Computed values

[r2SCAN] Ca2Eu(BO3)2 (C2/c): shear modulus = 33 GPa, Young's modulus = 88 GPa
[HSE06] PtGeS (P213): computed min. direct gap = 1.94 eV, computed SOC-corrected band gap = 1.55 eV
[r2SCAN] Ir10Au22Be15 (I4/mmm): density = 16.54 g/cm³, energy relative to competing phases = 1 meV/atom, cohesive energy E_c = 4.66 eV/atom, total DOS at the Fermi energy = 0.21 per eV per atom
[r2SCAN+U] HgCrO4 (Cmcm): formation energy per atom = -1.25 eV/atom